{"compound": "Fe5PbAl4", "space_group": "P4/mmm, tetragonal", "method": "PBEsol+DMFT", "largest persistent d-electron local moment in the paramagnet [μ_B]": 1.502, "largest instantaneous d-electron local moment [μ_B]": 2.134, "quasiparticle mass enhancement": 2.459}
{"compound": "W3VSe8", "space_group": "P-6m2, hexagonal", "method": "PBEsol+DMFT", "largest persistent d-electron local moment in the paramagnet [μ_B]": 0.587, "largest instantaneous d-electron local moment [μ_B]": 1.872, "quasiparticle mass enhancement": 1.544}
{"compound": "MoPt3", "space_group": "I4/mmm, tetragonal", "method": "PBEsol+DMFT", "largest persistent d-electron local moment in the paramagnet [μ_B]": 0.265, "largest instantaneous d-electron local moment [μ_B]": 1.830, "quasiparticle mass enhancement": 1.151}
{"compound": "NbPt4Se8Te2", "space_group": "P3m1, trigonal", "system": "at 0.5 GPa", "method": "PBEsol+DMFT", "largest persistent d-electron local moment in the paramagnet [μ_B]": 0.299, "largest instantaneous d-electron local moment [μ_B]": 1.770, "quasiparticle mass enhancement": 1.125}
{"compound": "TaCoGe", "space_group": "P-43m, cubic", "method": "PBEsol+DMFT", "largest persistent d-electron local moment in the paramagnet [μ_B]": 0.059, "largest instantaneous d-electron local moment [μ_B]": 1.426, "quasiparticle mass enhancement": 1.096}
{"compound": "rutile vanadium dioxide", "space_group": "P42/mnm, tetragonal", "method": "PBEsol+DMFT", "largest persistent d-electron local moment in the paramagnet [μ_B]": 0.653, "largest instantaneous d-electron local moment [μ_B]": 1.572, "quasiparticle mass enhancement": 2.033}
{"compound": "ilmenite-type zinc metatitanate", "space_group": "R-3, rhombohedral", "system": "R-3 order with 25% unlike pairs", "method": "PBEsol+DMFT", "largest persistent d-electron local moment in the paramagnet [μ_B]": 0.000, "largest instantaneous d-electron local moment [μ_B]": 1.171}
{"compound": "Heusler TiCo2Al", "system": "+3% uniaxial strain along [001]", "method": "PBEsol+DMFT", "largest persistent d-electron local moment in the paramagnet [μ_B]": 0.333, "largest instantaneous d-electron local moment [μ_B]": 1.583, "quasiparticle mass enhancement": 1.635}
{"compound": "CrPt", "space_group": "Pmma, orthorhombic", "method": "PBEsol+DMFT", "remark": "not the ground state", "largest persistent d-electron local moment in the paramagnet [μ_B]": 0.689, "largest instantaneous d-electron local moment [μ_B]": 2.223, "quasiparticle mass enhancement": 1.571}
{"compound": "BaYFeNiO5", "space_group": "P4mm, tetragonal", "method": "PBEsol+DMFT", "largest persistent d-electron local moment in the paramagnet [μ_B]": 4.665, "largest instantaneous d-electron local moment [μ_B]": 4.697}
{"compound": "Mg2Ni3Si Laves phase", "system": "-1% uniaxial strain along [0001]", "method": "PBEsol+DMFT", "largest persistent d-electron local moment in the paramagnet [μ_B]": 0.037, "largest instantaneous d-electron local moment [μ_B]": 0.924, "quasiparticle mass enhancement": 1.208}
{"compound": "MgZrNi2", "space_group": "P4/mmm, tetragonal", "system": "P4/mmm order with 33% unlike pairs", "method": "PBEsol+DMFT", "largest persistent d-electron local moment in the paramagnet [μ_B]": 0.068, "largest instantaneous d-electron local moment [μ_B]": 0.986, "quasiparticle mass enhancement": 1.203}